First-principles data

DFT (PBEsol) gives SrTeO4 [P2/c] (remark: without LO-TO splitting) a top zone-centre optical mode of 767 cm⁻¹.

HISS predicts that Ti3Rh2In3 intermetallic [P-62m] has an electronic DOS in a window of about ±0.4 eV centered on the Fermi energy of 0.288 states/eV per atom.

PBEsol+DMFT gives a neutral silver vacancy defect (site 2 of 2) in Ag2CuInS4 (silver copper indium sulfide) [I-4] (periodic cell with 32 atoms) a largest local d moment surviving at long times in the paramagnet of 0.040 μB and a largest instantaneous d-shell magnetic moment of 0.505 μB.

DFT (PBEsol) predicts that the (11-20) facet of Zn3MgS3Se [P3m1] (3.9 Å slab) has a surface formation energy of 0.41 J/m^2.